Calculated properties

| Crystal | System | Method | Remark | Quadrupole coupling C_Q of ¹¹⁵In [MHz] | Field-gradient asymmetry η |
|---|---|---|---|---|---|
| a-InGaZnO4 at a low density of 4.75 g/cm³ | In atom (neighbours O at 2.05, 2.06, 2.10 and 2.11 Å; nearest metal Zn at 3.07 Å; 2.53 Å from the defect) at an O vacancy (charge +2; the missing O was bonded to 1 In, 1 Ga and 1 Zn; nearest metals Ga at 2.1 Å, In at 2.5 Å, Zn at 2.5 Å, In at 3.3 Å and Ga at 3.4 Å) | r2SCAN meta-GGA | such values missed their lab check, which had only other elements; a learned potential made the glass; the sign means little, as η is near 1 | 373 | 1 |